First-principles data

At the r2SCAN meta-GGA level, Al<sub>4</sub>GaPSb<sub>4</sub> [R3m] (+3% biaxial strain parallel to (0001)) shows a lowest q = 0 optical phonon frequency ν<sub>opt</sub> (minus sign if imaginary) of 39.98 cm-1. According to DFT (PBEsol), V5Ni [P2/m] (+0.5% biaxial strain in the (001) plane) (remark: doubtful: it relaxed to a cell whose proportions differ from the given one's by over 8%) has a volume of 13 Å^3/atom. At the DFT-LDA level, Ga<sub>2</sub>In<sub>2</sub>STe<sub>3</sub> [P3m1] (remark: without LO-TO splitting) shows an ω<sub>max</sub>(Γ) of 291 cm-1. According to r2SCANh, KNa2SbSe3S [Cm] has a calculated min. direct gap of 2.214 eV. At the r2SCAN+SOC level, AsGa<sub>3</sub>Sb<sub>2</sub> [P3m1] (pressurized to 8 GPa) shows a volume of 24 Å^3/atom. According to optPBE-vdW, β-HgS [F-43m] (+1% biaxial strain parallel to (001)) has a lowest q = 0 optical phonon frequency ν<sub>opt</sub> (minus sign if imaginary) of 143.8 cm-1. According to r2SCAN+D3(BJ), W2VS5Te [Cm] has a ΔE<sub>f</sub> of -0.9 eV per atom. At the DFT (PBEsol) level, ordered Ga<sub>0.5</sub>Al<sub>0.5</sub>P [Pmm2] shows a ΔE<sub>f</sub> of -0.5 eV per atom. According to DFT (PBEsol), Hg4STe3 [P3m1] has a ΔE<sub>f</sub> of -0.1 eV per atom. At the SevenNet-0 (machine-learned potential) level, ruthenium platinum oxide (RuPtO<sub>4</sub>) [Cmmm] (-1.2% biaxial strain parallel to (001)) shows a volume of 11 Å^3/atom. According to DFT-LDA, BaBeGeO4 [Cm] has a volume of 14 Å^3/atom. At the HSE06 hybrid DFT level, Nb<sub>2</sub>Sn intermetallic [Fmmm] shows a volume of 19 Å^3/atom.